Simulation summary

compound, case, functional, site-projected magnetic moment of the C (atomic spheres) at 3.9 fs [Bohr magnetons], site-projected magnetic moment of the C (atomic spheres) at 8.64 fs [Bohr magnetons], site-projected magnetic moment of the C (atomic spheres) at 13.6 fs [Bohr magnetons], site-projected magnetic moment of the C (atomic spheres) at 18.96 fs [Bohr magnetons], site-projected magnetic moment of the C (atomic spheres) at 22.82 fs [Bohr magnetons], site-projected magnetic moment of the C (atomic spheres) at 27.75 fs [Bohr magnetons]
"bare WC(0001), ending in W", "recoil ejection of C from the surface, kick along the outward normal to the C atom, which has 6 C-W bonds to the surface and lies 1.35 Å below the highest atom, 0.88 nm² cell at 0 K, one trajectory after a recoil of 12.58 eV", r²SCAN molecular dynamics, 0.00, 0.00, 0.00, 0.00, 0.00, 0.00